First-principles data

- amorphous InGaZnO4 with a low mass density of 5.53 g cm⁻³, O atom (bonded to 2 In, 1 Ga and 1 Zn; 3.28 Å from the defect) at an O vacancy (charge 0; the missing O was bonded to 2 In and 2 Ga; nearest metals Ga at 1.7 Å, In at 1.8 Å, In at 2.4 Å, Ga at 2.5 Å and In at 3.3 Å): r2SCAN (remark: such values missed their lab check; a learned potential made the glass) ¹⁷O quadrupolar coupling constant C_Q 3.55 MHz, electric field gradient asymmetry parameter 0.41